[PBEsol] amorphous InGaZnO₄ surface carrying 6.9 × 10¹⁴ OH/cm², band of the bend of OH bonded to Al and In (mixed with the bend of OH bonded to two Zn; the lower in wavenumber of 2 such; one mode per cell) at the reacting site before the step O-AlCl2* + H2O → O-AlCl(OH)* + HCl (earlier: AlCl3 monomer binds at O-H and loses Cl as HCl), cell area 1.2 nm² (remark: not checked against measurements; one small patch, and a learned potential made the glass; rough, from few k-points): I_IR per cell (in-plane, x + y) = 42 km/mol
[RPBE//rev-vdW-DF2] CH₂NH on Al/Cu-terminated η2-CuAl(001) (axis setting b < c < a) (remark: the same calculation in rev-vdW-DF2 missed its lab check on binding energies): adsorption free energy in the harmonic approximation at 200 °C and 10 Pa = -0.15 eV, adsorption free energy in the harmonic approximation at 300 °C and 10 Pa = 0.13 eV, adsorption free energy in the harmonic approximation at 400 °C and 10 Pa = 0.40 eV
[transition-state theory on r²SCAN+rVV10] α-cristobalite SiO₂(101) with a single-silanol surface concentration of 4.9 × 10¹⁴ cm⁻², reaction O-H* + Sn(OMe)4 → O-Sn(OMe)3* + MeOH (first ligand exchange), 1.63 nm² supercell (remark: this method missed its lab check on barriers; the products lie above the transition state): log10(k/s⁻¹) from the adsorbed state at 100 °C = 8.2, log10(k/s⁻¹) from the adsorbed state at 200 °C = 9.1, log10(k/s⁻¹) from the adsorbed state at 300 °C = 9.6, log10(k/s⁻¹) from the adsorbed state at 400 °C = 10.0
[PBEsol on rescaled r²SCAN geometries] Pt₂Al₃ (P-3m1), free-standing [10-10] NW (diameter 0.44 nm), modeled as a periodic Al₄Pt₃ cell of 7 atoms (remark: this method missed its lab check on elements' work functions; partly reconstructed from the ideal cut; counted from a Fermi level inside its gap): workfunction ϕ = 3.97 eV